Computed values

[GLLB-SC] Sr2Pb4Te3Se3 (C2/m): electron effective mass m* = 0.22 m_e
[rev-vdW-DF2] Pt7Ag2 (P-31m), (0001) slab, film 6.9 angstroms in thickness (remark: doubtful: it includes the strain energy of another functional's geometry): surface energy per unit area = 1.8 J/m^2
[DFT (r2SCAN)] Cu2Ti3O8 (C2/m), neutral point defect Li_i, 26-atom simulation cell, with respect to the elemental phases (remark: not the ground state): formation enthalpy = -2.9 eV
[BEEF-vdW] Sr3Ni4Ge4 (I-43m), neutral point defect V_Sr, supercell of 33 atoms: DOS within ~0.4 eV of EF = 0.618 states/eV per atom
[AM05] In2Si2O7 (Fd-3m): calculated largest energy gap near the Fermi level = 2.028 eV, calculated HOMO-LUMO gap = 2.028 eV
[hybrid DFT (HSE06)] Fe3Pt (I4/mmm), (100) slab, film 9.1 angstroms in thickness (remark: doubtful: the run may have ended in a false, metastable or unconverged electronic or spin state): net spin moment = 2.5 Bohr magnetons per atom
[DFT-PBEsol] V6Al2C (Immm), neutral point defect v_V (14-fold site), supercell of 36 atoms: DOS within ~0.4 eV of EF = 0.830 states/eV per atom
[DFT (r2SCAN)] La2PdAgGe2 (P-6m2), (11-20) slab, film 11.0 angstroms in thickness: mean nearest-neighbour (NN) spacing = 2.719 Å, slab thickness between the outermost nuclei = 9.209 Å, shortest interatomic distance d_min = 2.515 Å